{"formula": "BiCdSbTe", "sg": "R3m", "case": "at the lattice parameters of CdInSbTe", "xc": "HSE06", "computed smallest direct gap [eV]": 0.771}